Computed values

1. LaPdSi2 [Cmcm, No. 63]: DFT (r2SCAN) V/N 19.7 A^3/atom
2. YZr4N6 [C2/m]: DFT (r2SCAN) ΔHf -1.80 eV per atom
3. Ba2Ni5Si4 [C2/m, No. 12]: DFT (r2SCAN) ΔHf -0.55 eV per atom
4. 2H-silver aluminate, temperature: 300, carriers: electrons, doping: 19: AMSET in r2SCAN μn at 300 K from AMSET 78 cm²/Vs, n-type Seebeck coefficient S (10¹⁹ cm⁻³, 300 K, AMSET) -216 uV/K, peak n-type thermoelectric power factor S²σ at 300 K from AMSET 4.8 μW/(cm K²)
5. GdSbTe3 [R3m, No. 160]: r2SCAN+rVV10 V/N 33.7 A^3/atom
6. Ca3Fe2Zr2SiO12 [I41/acd, No. 142]: r2SCAN+U (remark: without LO-TO splitting) ω_max(Γ) 950 cm⁻¹
7. Nb4CN3 [Pm-3m, No. 221]: Meep, on r2SCAN wire-grid polarisation extinction ratio for 248 nm light 33.0 dB, transmission of the wire grid at 248 nm 44 %
8. rocksalt lead selenide [Fm-3m, No. 225]: r2SCAN+rVV10 crystallographic density Dx 8.21 g/cc, E_hull (compound itself excluded from the hull) -358 meV/atom, E_coh 3.57 eV per atom [observed: density = 8.1 g/cm³ (clausthalite, 288 K), cohesive energy = 523 kJ/mol (heats of formation)]
9. Sc3MgAu4 [R-3m, No. 166]: the Boltzmann equation for a metal (on r2SCAN's electron-phonon coupling, with PBEsol's spin-orbit correction) electronic mean free path ℓ at T = 300 K from r²SCAN, with any spin–orbit coupling correction included 3.5 nm, ρph(300 K) from r2SCAN with any SOC correction 46.67 μΩ·cm, 300 K resistivity of 8-nm-wide square nanowires from r2SCAN, corrected for spin-orbit interaction where applicable 58.4 μΩ·cm, electron momentum relaxation time at 300 K (Drude model) 5.86 fs, resistivity anisotropy ρ_max/ρ_min (r2SCAN, with any spin-orbit correction) 1.44, phonon-limited resistivity at 300 K along the most conductive direction (r2SCAN, with any spin-orbit correction) 41.93 μΩ·cm
10. DyNiAl [P-62m, No. 189]: DFT (r2SCAN) ΔHf -0.61 eV per atom
11. TiTcB2 [Pnma, No. 62], (210) surface plane: DFT (r2SCAN) WF 4.74 eV
12. HfHg6 [P4/mmm, No. 123], (110) surface plane: DFT (r2SCAN) WF 3.86 eV
13. Mg4Ag3 [I4/mmm, No. 139], (001) surface plane: DFT (r2SCAN) WF 3.22 eV
14. Cu2MgSiSe2S2 [C2, No. 5]: AMSET without the carriers' screening of phonons (r2SCAN's bands fitted to HSE06's, with spin-orbit coupling) μn at 600 K from AMSET 122 cm²/Vs, peak n-type thermoelectric power factor S²σ at 600 K from AMSET 5.3 μW/(cm K²), n-type Seebeck coefficient S (10¹⁹ cm⁻³, 600 K, AMSET) -200 uV/K, maximum figure of merit zT under electron doping at 600 K using an assumed lattice thermal conductivity 0.27, AMSET electron mobility along the second-best axis at 600 K 125 cm²/Vs, polar optical phonon scattering rate of electrons in the pure crystal at 600 K 54.5 per ps
15. InO [I4/mmm]: hybrid DFT (HSE06) theoretical band gap Eg 1.72 eV
16. Hg2CdZnS4 [I-42m, No. 121]: r2SCAN+rVV10 crystallographic density Dx 6.19 g/cc, E_hull (compound itself excluded from the hull) 29 meV/atom, E_coh 2.62 eV per atom
17. AsIO5 [Cc, No. 9]: hybrid DFT (HSE06) ε(0) 17.5
18. YZnSn [P63/mmc]: rev-vdW-DF2 crystallographic density Dx 6.60 g/cc, E_hull (compound itself excluded from the hull) -46 meV/atom, total density of states (TDOS) at EF 0.18 per eV per atom
19. Na2MgHf(PO4)2(SO4) [Cc, No. 9]: PBE0 theoretical Eg^dir 7.26 eV, theoretical band gap with SOC 7.20 eV, crystallographic density Dx 3.54 g/cc, E_hull (compound itself excluded from the hull) 51 meV/atom
20. Bi2TiO5 [Cmc21, No. 36]: G0W0 from r2SCAN (with r2SCAN's spin-orbit coupling added) theoretical lowest direct energy gap at the G0W0 level including spin–orbit interaction 4.09 eV, smallest vertical gap minus band gap by single-shot GW including spin-orbit effects 0.21 eV
21. Sc4GeSe3 [Pm-3m, No. 221]: DFT (r2SCAN) hyperbolic bandwidth 0.00 eV, chroma C* 3, CIE 1976 lightness (L*) 65.9, a* 0.00, b* 3, plasma energy (minimum over polarisation directions) 4.22 eV
22. Cu4Zn3Ga [P4/mmm, No. 123], (312) surface plane: DFT (r2SCAN) surface energy σ 1.31 J/m2
23. Mn4Nb2O9 [P-3c1, No. 165]: hybrid DFT (HSE06) theoretical band gap Eg 3.42 eV
24. ordered Mg0.25Zn0.75S [P-43m, No. 215]: r2SCAN+rVV10 crystallographic density Dx 3.60 g/cc, E_hull (compound itself excluded from the hull) 27 meV/atom, E_coh 3.52 eV per atom
25. Ca2Cu2Ga [Immm, No. 71]: DFT (r2SCAN) 300 K resistivity of 8-nm-wide square nanowires from r2SCAN, corrected for spin-orbit interaction where applicable 16.7 μΩ·cm, Drude momentum relaxation time of electrons at 300 K in r2SCAN, with any spin-orbit coupling correction included 12.7 fs, phonon-limited resistivity at 77 K from the Ziman formula (r2SCAN, including any spin-orbit correction) 3.49 μΩ·cm, unscreened free-carrier plasma energy (r2SCAN meta-GGA, any SOC correction included) 4.46 eV, relative increase in electron-phonon resistivity with temperature at 300 K in r²SCAN (spin-orbit correction included, if any) 0.352 % per K, ratio of the resistivity along the least conductive direction to that along the most conductive 4.43
26. In2Ge2O7 [Fd-3m]: hybrid DFT (HSE06) theoretical Eg^dir 3.17 eV, theoretical band gap with SOC 3.15 eV, crystallographic density Dx 7.05 g/cc, E_hull (compound itself excluded from the hull) 30 meV/atom [observed: In2Ge2O7 (C2/m): band gap = 4.43 eV]
27. NbIrSi [Pnma, No. 62]: DFT (r2SCAN) bulk elastic modulus 262 GPa
28. CALGO [I4mm, No. 107]: hybrid DFT (HSE06) theoretical band gap Eg 4.98 eV [observed: CaGdAlO4 (I4/mmm): band gap = 4.5 eV (single crystal)]
29. AgAlSeS [I212121]: DFT (r2SCAN) theoretical Eg^dir 2.17 eV
30. Sr2SnS4 [Ama2, No. 40]: hybrid DFT (HSE06) net spin moment 0.00 μB/atom
31. Sc5Nb2C7 [Cmmm, No. 65]: DFT (PBEsol) (remark: the magnetic order is undecided) max. atomic moment 0.07 μB, saturation magnetic polarisation Js 0.09 T, absolute spin polarisation at the Fermi level 31 %
32. Ta4MoAs4 [I4/m, No. 87]: Ziman's formula (on r2SCAN's electron-phonon coupling, with PBEsol's spin-orbit correction) relative increase in electron-phonon resistivity with temperature at 300 K in r²SCAN (spin-orbit correction included, if any) 0.362 % per K